Simulation summary

At the r²SCAN level, ZnO (hexagonal, P63mc) with 6.25% P occupancy on the Zn site (2.6×10²¹ cm⁻³) (periodic array of neutral dopants, at the undoped r2SCAN lattice, site symmetry m, no spin-orbit coupling) (remark: the same calculation in HSE06 missed its lab check) shows a calculated carrier-induced bandgap shift at matched electron density (undoped host, uniform neutralising background) of -0.057 eV, an optical gap widening in a charged cell of the undoped host with as many extra electrons and a uniform positive background of 1.958 eV, an optical effective mass of the undoped host with the same number of electrons added in a jellium background of 0.583 m_0 and a Drude plasma frequency of the pristine host with the same electron concentration and a uniform compensating background of 2.50 eV. At the PBEsol ΔSCF on HSE06 geometries level, a Ga atom (bonded to 4 O at 1.81 to 2.05 Å and 1 Cl at 2.39 Å; bonded to the added Cl; 2.4 Å into the amorphous InGaZnO4 from the interface) at an O vacancy with added Cl (charge +1; 3.3 Å into the amorphous InGaZnO4 from the interface) in a stack of amorphous SiO2/amorphous InGaZnO4 heterostructure (remark: atoms' shifts narrowly missed their lab check; one small model of the interface; includes a wider rearrangement of the stack) shows a Ga 2p CLS vs. the same atom with the defect absent of 0.52 eV, an initial-state term of ΔE_B(Ga 2p) relative to the same atom in the defect-free model of 0.62 eV and a ΔE_B^final(Ga 2p), screening term only, vs. the same atom without the defect of -0.10 eV. According to r2SCAN-D4//ωB97X-D3(BJ), the reactant adduct of the vapor-phase abstraction step CrO2Cl2 + SiCl3 → CrO2Cl + SiCl4 (doublet) (remark: not checked against measurements) has a H_rel (298 K, separated reactants as zero) of -7.8 kJ/mol. At the r²SCAN level, cubic BeCu in Pm-3m (in tension along [111], other stresses relaxed) (remark: this method missed its lab check; in r2SCAN an instability sets in before the peak) shows an ideal strength in tension (first peak of the true stress vs. strain curve) of 28.3 GPa and a ratio of theoretical strength to Young's modulus (σ_th/E) of 0.088. At the r²SCAN level, the H–Hf complex (H_i–Hf_La) in hexagonal La2O3 (charge 0, at a 4-fold site of O, Cs symmetry, local vibrational mode: the 2nd highest of 5) shows a fractional contribution of the defect's hydrogen atom to the kinetic energy of the mode of 0.93 and a polar angle θ of the displacement relative to c (defect H) of 82 deg. At the HSE06 ΔSCF on r2SCAN geometries level, a Na-on-Zn substitution (Na_Zn) in sphalerite (SZn) (charge -1, atom: S with 3 Zn at 2.28 Å and 1 Na at 2.55 Å, 2.6 Å from the defect) (remark: such values missed their lab check, which had only other elements) shows a S 2p core-level binding energy shift from the defect-free crystal of -1.01 eV. At the harmonic transition-state theory on r2SCAN+rVV10//rev-vdW-DF2 level, NH* + O* → OH* + N* on an Hf/N-terminated HfN(100) slab (remark: the same calculation in rev-vdW-DF2 missed its lab check on barriers) shows a log10 of the forward rate constant in s⁻¹ at 200 °C, per site at unit coverages of 2.6, a log10 of the forward rate constant in s⁻¹ at 300 °C, per site at unit coverages of 4.2, a log10 of the forward rate constant in s⁻¹ at 400 °C, per site at unit coverages of 5.3 and a common logarithm of the rate constant of the back reaction in s⁻¹ per site, at 300 °C and unit coverages of 11.0. At the RPBE//rev-vdW-DF2 level, the reaction CH3CH2OH* → CH3CH2O* + H* on Ru(0001) precovered with 2.0 CH2CHCHCH2 per nm² (1.02 nm² cell) (remark: it binds differently on the clean surface) shows a ΔE_TS relative to the clean surface (gas-phase reference for both) of 0.08 eV. According to LAK on r2SCAN geometries, O-doped InSb (F-43m, 9.0×10²⁰ cm⁻³, 6.25% of Sb sites substituted) (periodic array of neutral dopants, at the undoped r2SCAN+rVV10 lattice, no spin-orbit coupling) (remark: not checked against measurements; its carriers are neither clearly free nor bound) has a doping-induced valence band edge shift (aligned at the host cores) of -0.139 eV, a retained spectral weight at the valence band maximum (VBM) of 78 % and an O character of the VBM of 1.6 %. According to r²SCAN, an N vacancy with added F near the interface of HfO2 on GaN(0001) (1.5 Å into the GaN from interface 1, the Ga face, (0001), of GaN against HfO2) (remark: one site in one model; the defect moves or rebonds away from this site; includes a wider rearrangement of the stack; its depth differs with its charge; not checked against measurements) has a F removal energy referenced to the free atom at E_F = E_v + E_g of GaN (positive if bound) of 3.72 eV. At the r2SCAN+rVV10//rev-vdW-DF2 level, an adlayer of iPr-amd on Al/Cu-terminated θ-CuAl2(101) (1.88 nm² cell, iPr-amd: N,N'-diisopropylacetamidinate) (remark: not checked against measurements) shows a mean formation energy per adsorbate at 0.5 per nm², referenced to CH4(g), NH3(g) and H2(g) of 5.87 eV, a mean formation energy per adsorbate at 1.1 per nm², referenced to CH4(g), NH3(g) and H2(g) of 5.94 eV and a mean formation energy per adsorbate at 1.6 per nm², referenced to CH4(g), NH3(g) and H2(g) of 6.09 eV. At the PBEsol level, interstitial Ni in HfSiO4 in I41/amd (in the lowest form on its migration path) (remark: not checked against measurements) shows a V_rel (q = 0) of 6.4 Å^3. According to DD-PBE0 on HSE06 geometries, the Sr–N complex (Sr_Hf–N_O) in orthorhombic HfO2 in Pca21 (charge 0, spin 1/2, on the O site with 3 Hf at a mean 2.10 Å, about C1 symmetry, nucleus: N with 1 O at 1.38 Å, 2 Hf at 2.16 to 2.17 Å and 1 Sr at 2.71 Å, part of the defect and with the most spin) (remark: the electron may be partly the host's own) has an a_iso(¹⁴N) of 26.6 MHz, a dipolar hyperfine coupling T of ¹⁴N (A∥ = A_iso + 2T) of 39.1 MHz, a C_Q(¹⁴N) of -6.68 MHz and a ∫(ρ↑ − ρ↓) dV over the atom's Voronoi cell of 0.740 electrons. According to RPBE ΔSCF on r2SCAN+rVV10 geometries, a surface Pt atom (bonded to 9 Pt, and to N of the adsorbate; 0.1 Å above the adsorbate-free surface's top heavy atom) beside reacted N2O (split into N2 (on Pt) and O (on Pt)) on clean Pt(111) surface (coverage 0.94 per nm²) (remark: other products may be lower) has a Pt 4f7/2 binding energy (referenced to the Fermi level, calibrated to one measured line) of 71.53 eV and a ΔE_B(Pt 4f7/2) relative to the substrate line of 0.47 eV. According to PBEsol ΔSCF on r2SCAN+rVV10 geometries, a C atom (in a molecule with no bond to the surface; bonded to 3 H and Si; one of 3 alike) of intact adsorbed SiMe3(NEt2) on (101) surface of α-cristobalite SiO2 with a single-silanol density of 4.9 nm⁻² (coverage 0.61 per nm²) (remark: not checked against measurements) has a core-level C 1s binding-energy shift (relative to C bonded to 3 H and Si in gaseous SiMe3(NEt2)) of -0.15 eV. According to HSE06, a near-interface O vacancy in a-Al2O3/β-Ga2O3(-201) (6.0 Å into the β-Ga2O3 from interface 1, at a site bonded to 4 Ga) (remark: one site in one model; shallow levels aren't counted) has a thermodynamically stable charge state with Fermi level at the valence band edge of β-Ga2O3 of 2 e and a stable charge with the Fermi level at the CBM of β-Ga2O3 of 0.00 e. At the ωB97M-V//ωB97X-D3(BJ) level, the gas-phase dissociative electron attachment e⁻ + SeH(NHtBu) → SeH⁻ + NHtBu (remark: not checked against measurements) shows a 0 K thermochemical threshold energy of 0.13 eV. At the TASK on r2SCAN+rVV10 geometries level, a shorted capacitor of polar (Pca21) Hf0.5Zr0.5O2 (001) between W(110) electrodes (8 cation planes thick, ordered alloy, bcc W strained to fit the film, abrupt single-domain model, polarization counted from cubic fluorite, with Nb in place of all the outermost cations and 1/2 O added for each outermost cation at its top interface) (remark: not checked against measurements; such voltages were far off in lab checks, mostly with the wrong sign) shows a built-in bias V_bi (TE minus BE electron barrier, D = 0) of -0.09 V. According to r2SCAN with semicore states, an O atom (bonded to 4 In at 2.12 to 2.23 Å) (the lower in coupling of 2 such) in amorphous In2O3 (defect-free, quenched sample 7) (remark: such values missed their lab check; a learned potential made the glass) has a ¹⁷O quadrupolar coupling constant C_Q of -1.81 MHz. According to transition-state theory with Eckart tunneling on CCSD(T)//ωB97X-D3(BJ), the gas-phase oxidative-addition pathway from Co(CO)3 + CH3OH to CoH(CH3O)(CO)3 (remark: the same calculation in ωB97M-V missed its lab check on rates; a large T1 diagnostic; may be far slower at low pressure; its basis overbinds saddles with such heavy atoms, so the barrier is probably too low) has a decadic logarithm of the reaction rate constant in cm³ per molecule per second at 100 °C in the high-pressure limit of -22.1, a decadic logarithm of the reaction rate constant in cm³ per molecule per second at 200 °C in the high-pressure limit of -20.3, a decadic logarithm of the reaction rate constant in cm³ per molecule per second at 300 °C in the high-pressure limit of -19.1 and a decadic logarithm of the reaction rate constant in cm³ per molecule per second at 400 °C in the high-pressure limit of -18.3. According to r2SCAN on HSE06 geometries, Hg on a lattice site (Hg_C) in diamond (C) (charge +1, spin 3/2, about Td symmetry, nucleus: Hg with 4 C at 1.94 Å, part of the defect, 1.94 Å from the atom with the most spin) has a ∫(ρ↑ − ρ↓) dV over the atom's Voronoi cell of 0.364 electrons. According to r2SCAN ΔSCF, an O atom (neighbours Ga at 1.85 Å (which has 4 O), Ga at 1.90 Å (5 O), In at 2.12 Å (6 O); 3.77 Å from the defect) at an O vacancy (charge +2; the missing O was bonded to 2 Ga and 1 Zn; nearest metals Zn at 2.0 Å, Ga at 2.4 Å, Ga at 3.0 Å, Zn at 3.5 Å and In at 3.6 Å) in In-Ga-Zn oxide (amorphous, 1:4:1 metal atomic ratio) (remark: not checked against measurements; a learned potential made the glass; without the cell's charged background, about 0.2 eV higher per unit of positive charge) has an O 1s XPS binding energy shift vs. the mean over O atoms in the defect-free film of -0.47 eV. According to HISS, an O vacancy with added Cl near the interface of amorphous Al2O3 on amorphous SiO2 (0.6 Å into the amorphous Al2O3 from interface 1) (remark: one site in one model; a metastable level in HSE06; includes a wider rearrangement of the stack; its depth differs with its charge; the same calculation in HSE06 missed its lab check) has a +1/0 trap level above the valence band edge of amorphous Al2O3 of 5.60 eV and a 0/-1 trap level above the valence band edge of amorphous Al2O3 of 3.89 eV. At the RPBE//rev-vdW-DF2 level, the conversion of adsorbed Rh(acac)(CO)2 into Rh(CH3C(O)CHC(CH2)O)(CO)2* and H* on Rh(111) pre-covered with 7.6 CO species nm⁻² (1.57 nm² cell, acac: acetylacetonate) (remark: the barrier may be far too high, as the path may not begin at the reactant's lowest pose; the reactant is unbound in this method, so this means little) shows a barrier height from the adsorbed reactant to the transition state of 2.41 eV. According to PBE0-D3(BJ)/SMD//B3LYP-D4 with no outer waters, the aqueous equilibrium [Zr(OH)2(H2O)6]²⁺ + C4H6O5 ⇌ [Zr(C4H4O5)(H2O)5]²⁺ + 3 H2O (ligand, in any protonation state: L-malate) (remark: not checked against measurements, and ωB97M-V/SMD's mean absolute error on binding constants is 9.3 log units) has a log K at 25 °C of 9.6. At the HSE06 level, a S-on-O substitution (S_O) in tetragonal rutile O2Sn (net spin 1 μB at charge +1 and 0 μB at charge 0) (remark: one charge is never the lowest (negative U)) shows a configuration-coordinate difference ΔQ between the q = +1 and q = 0 equilibrium geometries of 3.28 amu^½ Å and a largest atom displacement on changing charge state, +1/0 of 0.37 Å. At the rev-vdW-DF2 level, CHCHNH* → CHCHN* + H* on the Ni/Si-terminated NiSi(010) surface (lattice parameters b < a < c) (remark: not checked against measurements) shows a ΔE of reaction with adsorbates at infinite separation of 0.20 eV. At the binary-encounter-Bethe (BEB) theory on G0W0 levels//ωB97X-D3(BJ) level, gaseous SiMe3(acac) (name: (acetylacetonato)trimethylsilane) (remark: not checked against measurements) shows an electron energy at the ionization cross section maximum of 76 eV. According to r²SCAN, a Ga atom (bonded to 4 O; 3.40 Å from the defect) (the higher in coupling of 2 such) at an O vacancy holding one H (charge -1; as H on metal; the missing O was bonded to 2 In, 1 Ga and 1 Zn; nearest metals In at 2.1 Å, Zn at 2.1 Å, Ga at 2.3 Å, In at 2.9 Å and Ga at 3.4 Å) in In-Ga-Zn oxide (amorphous, 2:3:1 metal atomic ratio) (remark: such values missed their lab check; a learned potential made the glass; it may ionize in a larger cell; metals trap two of the electrons, and in HSE06 such forms are almost never as stable as charge +1) has a C_Q (e²qQ/h) of ⁷¹Ga of 11.3 MHz and a η (EFG) of 0.86. At the binary-encounter-Bethe (BEB) theory on G0W0 levels//ωB97X-D3(BJ) level, gaseous POF2 (name: difluorooxophosphorus) (remark: not checked against measurements) shows an electron energy at the ionization cross section maximum of 104 eV. At the one-shot HSE06 on r2SCAN+rVV10 orbitals and geometries level, an unsupported (001) nanosheet comprising 3 cationic layers of orthorhombic Pca21-ZrO2 (polar axis c, with 1 × (F⁻ added on the positive face and O replaced by F on the negative face) per 27 Å² cell) (remark: not checked against measurements; the bare film is only metastable) shows an energy change relative to the clean slab per surface charge pair added, with HF uptake and H2O release (negative if favourable) of -3.775 eV and an ionization energy shift with respect to the bare film (referenced to the bulk band edge, average of both faces) of 0.01 eV. According to r2SCAN with semicore states, an O atom (bonded to 2 Ga and 1 Zn at 1.83 to 1.96 Å) in non-crystalline Ga-Zn oxide of metal composition Ga:Zn = 1:1 (defect-free, quenched sample 3) (remark: such values missed their lab check; a learned potential made the glass) has a ¹⁷O quadrupolar coupling constant C_Q of 5.39 MHz.